At the ωB97X-D3(BJ) level, an intermediate species in the vapor-phase ligand exchange of RuCl₄ with BH₃ producing RuHCl₃ and BH₂Cl (singlet spin state, old bonds retained alongside the new) shows a Ru···B separation in the additional bonding contact between the reactants of 2.04 Å, a Ru-B Mayer bond order (extra bond between the reactants) of 0.65, a Ru···H separation in the additional bonding contact between the reactants of 1.67 Å, a Ru-H Mayer bond order (extra bond between the reactants) of 0.42 and an overall charge on the first reactant's atoms by Hirshfeld (stockholder) partitioning of -0.09 e.